Simulation summary

We ran PET-OMAD-S (machine-learned potential) on yttrium orthoaluminate (Imma) (-1.5% [100] uniaxial strain) and found that its strain energy Es is 2.383 meV per atom and its longitudinal stress in uniaxial tension (+) or compression (−) is -5.101 GPa.

We ran DFT-PBE on Ge4PbSi3 (Amm2) (strained +4.5% in shear between [001] and [010]) and found that its strain energy Es is 6.374 meV per atom and its shear stress τ is 1.924 GPa.